Calculated properties

Mg₄AgIn₃ (space group P4/mmm) by DFT-r2SCAN -> imaginary part of the interband dielectric function at 3 eV 7.6, imaginary part of the interband dielectric function at 5 eV 2.1
KBi₂Cl₈ (space group Cmmm) by r2SCAN+rVV10 -> imaginary part of the interband dielectric function at 0.5 eV 0.00, imaginary part of the interband dielectric function at 0.75 eV 0.00, imaginary part of the interband dielectric function at 1 eV 0.00, imaginary part of the interband dielectric function at 1.25 eV 0.01, imaginary part of the interband dielectric function at 1.5 eV 0.04, imaginary part of the interband dielectric function at 2 eV 0.07
Y₅AsP₄ (space group Immm) by DFT-r2SCAN -> imaginary part of the interband dielectric function at 3 eV 9.0, imaginary part of the interband dielectric function at 5 eV 8.7
Ca₄Au₃Si (space group Pmm2) by DFT-r2SCAN -> imaginary part of the interband dielectric function at 0.5 eV 61, imaginary part of the interband dielectric function at 0.75 eV 43, imaginary part of the interband dielectric function at 1 eV 29, imaginary part of the interband dielectric function at 1.25 eV 17, imaginary part of the interband dielectric function at 1.5 eV 10, imaginary part of the interband dielectric function at 2 eV 12
ScTi₂B₆ (space group P6/mmm) by DFT-r2SCAN -> imaginary part of the interband dielectric function at 0.5 eV 6.5, imaginary part of the interband dielectric function at 0.75 eV 7.7, imaginary part of the interband dielectric function at 1 eV 11, imaginary part of the interband dielectric function at 1.25 eV 17, imaginary part of the interband dielectric function at 1.5 eV 19, imaginary part of the interband dielectric function at 2 eV 20
Ca₃Pd₄Bi₂As₂ (space group P3̄m1) by DFT-r2SCAN -> imaginary part of the interband dielectric function at 0.5 eV 12, imaginary part of the interband dielectric function at 0.75 eV 12, imaginary part of the interband dielectric function at 1 eV 20, imaginary part of the interband dielectric function at 1.25 eV 22, imaginary part of the interband dielectric function at 1.5 eV 28, imaginary part of the interband dielectric function at 2 eV 27
Hf₃Pt₁₂Al (space group P4/mmm) by DFT-r2SCAN -> imaginary part of the interband dielectric function at 3 eV 25, imaginary part of the interband dielectric function at 5 eV 10
Cd₂OSe (space group Pnma) by DFT-r2SCAN -> imaginary part of the interband dielectric function at 3 eV 2.9, imaginary part of the interband dielectric function at 5 eV 5.9
SrIr4B4 (space group P42/n) by DFT-r2SCAN -> imaginary part of the interband dielectric function at 0.5 eV 15, imaginary part of the interband dielectric function at 0.75 eV 11, imaginary part of the interband dielectric function at 1 eV 21, imaginary part of the interband dielectric function at 1.25 eV 21, imaginary part of the interband dielectric function at 1.5 eV 18, imaginary part of the interband dielectric function at 2 eV 17
Li4Pd2TlGe (space group P-4m2) by DFT-r2SCAN -> imaginary part of the interband dielectric function at 0.5 eV 92, imaginary part of the interband dielectric function at 0.75 eV 49, imaginary part of the interband dielectric function at 1 eV 22, imaginary part of the interband dielectric function at 1.25 eV 13, imaginary part of the interband dielectric function at 1.5 eV 7.3, imaginary part of the interband dielectric function at 2 eV 3.2
Ag₅Al₃ (space group Fmm2) by DFT-r2SCAN -> imaginary part of the interband dielectric function at 0.5 eV 83, imaginary part of the interband dielectric function at 0.75 eV 47, imaginary part of the interband dielectric function at 1 eV 37, imaginary part of the interband dielectric function at 1.25 eV 29, imaginary part of the interband dielectric function at 1.5 eV 26, imaginary part of the interband dielectric function at 2 eV 16
Y₅ZrN₆ (space group C2/m) by DFT-r2SCAN -> imaginary part of the interband dielectric function at 0.5 eV 6.8, imaginary part of the interband dielectric function at 0.75 eV 1.5, imaginary part of the interband dielectric function at 1 eV 0.63, imaginary part of the interband dielectric function at 1.25 eV 0.32, imaginary part of the interband dielectric function at 1.5 eV 0.19, imaginary part of the interband dielectric function at 2 eV 0.08
Sr₃Al₃Si₂ (space group Cmcm) by DFT-r2SCAN -> imaginary part of the interband dielectric function at 3 eV 13, imaginary part of the interband dielectric function at 5 eV 5.8
Ca₃Pd₂Sn₃ (space group C2/m) by DFT-r2SCAN -> imaginary part of the interband dielectric function at 3 eV 7.6, imaginary part of the interband dielectric function at 5 eV 6.3
LaY2InN (space group P4/mmm) by DFT-r2SCAN -> imaginary part of the interband dielectric function at 3 eV 9.2, imaginary part of the interband dielectric function at 5 eV 7.2
Ta5Nb6Sb (space group Immm) by DFT-r2SCAN -> imaginary part of the interband dielectric function at 0.5 eV 123, imaginary part of the interband dielectric function at 0.75 eV 67, imaginary part of the interband dielectric function at 1 eV 52, imaginary part of the interband dielectric function at 1.25 eV 37, imaginary part of the interband dielectric function at 1.5 eV 29, imaginary part of the interband dielectric function at 2 eV 17
La₄AuBr₅ (space group C2/m) by r2SCAN+rVV10 -> imaginary part of the interband dielectric function at 3 eV 3.4, imaginary part of the interband dielectric function at 5 eV 1.9
La₂Rh₃CuGa₄ (space group P4̄m2) by DFT-r2SCAN -> imaginary part of the interband dielectric function at 0.5 eV 80, imaginary part of the interband dielectric function at 0.75 eV 47, imaginary part of the interband dielectric function at 1 eV 41, imaginary part of the interband dielectric function at 1.25 eV 25, imaginary part of the interband dielectric function at 1.5 eV 17, imaginary part of the interband dielectric function at 2 eV 18
PdZn3Al12 (space group P4/mmm) by DFT-r2SCAN -> imaginary part of the interband dielectric function at 0.5 eV 234, imaginary part of the interband dielectric function at 0.75 eV 94, imaginary part of the interband dielectric function at 1 eV 50, imaginary part of the interband dielectric function at 1.25 eV 30, imaginary part of the interband dielectric function at 1.5 eV 23, imaginary part of the interband dielectric function at 2 eV 31
SrPd₃Te (space group I4mm) by DFT-r2SCAN -> imaginary part of the interband dielectric function at 3 eV 9.8, imaginary part of the interband dielectric function at 5 eV 4.6
CaBe₁₃ (space group Fm3̄c) by DFT-r2SCAN -> imaginary part of the interband dielectric function at 0.5 eV 28, imaginary part of the interband dielectric function at 0.75 eV 22, imaginary part of the interband dielectric function at 1 eV 23, imaginary part of the interband dielectric function at 1.25 eV 32, imaginary part of the interband dielectric function at 1.5 eV 33, imaginary part of the interband dielectric function at 2 eV 22
BaMgAu₂ (space group R3̄m) by DFT-r2SCAN -> imaginary part of the interband dielectric function at 0.5 eV 49, imaginary part of the interband dielectric function at 0.75 eV 28, imaginary part of the interband dielectric function at 1 eV 23, imaginary part of the interband dielectric function at 1.25 eV 18, imaginary part of the interband dielectric function at 1.5 eV 11, imaginary part of the interband dielectric function at 2 eV 10
Mg₃Ag₄Ga₂ (space group C2/m) by DFT-r2SCAN -> imaginary part of the interband dielectric function at 0.5 eV 112, imaginary part of the interband dielectric function at 0.75 eV 61, imaginary part of the interband dielectric function at 1 eV 38, imaginary part of the interband dielectric function at 1.25 eV 29, imaginary part of the interband dielectric function at 1.5 eV 23, imaginary part of the interband dielectric function at 2 eV 20
Ca₂As₂Te (space group I4/mmm) by r2SCAN+rVV10 -> imaginary part of the interband dielectric function at 3 eV 2.7, imaginary part of the interband dielectric function at 5 eV 11